monoclinic ordered CuGaTe1.5S0.5 (C2), hydrogen at an interstitial site, in the growth that favours it most by r2SCAN+rVV10 with HSE06 band edges -> energy of formation for net charge +1 with the electron chemical potential at the VBM 1.33 eV, energy of formation for net charge -1 with the electron chemical potential at the VBM 2.74 eV, energy of formation for net charge -2 with the electron chemical potential at the VBM 4.71 eV, energy of formation for net charge -3 with the electron chemical potential at the VBM 6.50 eV
beta-vanadium pentoxide, carbon-for-oxygen substitution, site 2e at 0.68 0.25 0.0, in equilibrium with the phases into which the crystal would decompose by r2SCAN+rVV10 with HSE06 band edges -> energy of formation for net charge +4 with the electron chemical potential at the VBM -3.12 eV, energy of formation for net charge +3 with the electron chemical potential at the VBM -2.25 eV
MgZnSi2As4 (I-4), neutral Si vacancy, site 2b at 0 0 0.5, Si-rich by r²SCAN (remark: ends as As on Si's site beside a vacancy of As) -> formation enthalpy 2.33 eV
rutile TiO2 (P42/mnm), Ga on Ti's site, in the growth that favours it most by r2SCAN with HSE06 band edges -> energy of formation for net charge +1 with the electron chemical potential at the VBM 1.88 eV, energy of formation for net charge 0 with the electron chemical potential at the VBM 1.95 eV, energy of formation for net charge -1 with the electron chemical potential at the VBM 2.08 eV
triclinic C13H13AgN4O3S (P-1), (010)-oriented surface, top layer H, then 2 H and C, from the bulk band edges by HSE -> conduction band minimum below the vacuum level 2.74 eV
rhombohedral ThNF (thorium nitride fluoride) (R-3m), thorium vacancy, in the growth that favours it most by r2SCAN with HSE06 band edges -> formation energy ΔEf with the Fermi level at the center of the bandgap 4.99 eV
BaMg2P2 (I4/mmm), (001) surface, ending in half a plane of Ba over P, from the bulk band edges by HSE -> E_vac − E_VBM 2.09 eV
monoclinic calcium titanium oxide Ca2Ti3O8 (C2/m), nitrogen-for-oxygen substitution, site 4i at 0.1 0 0.41 by HSE (remark: further charges may be stable) -> (-1/+3) defect level above the top of the valence band 1.81 eV, (-1/+3) defect level below the bottom of the conduction band 2.61 eV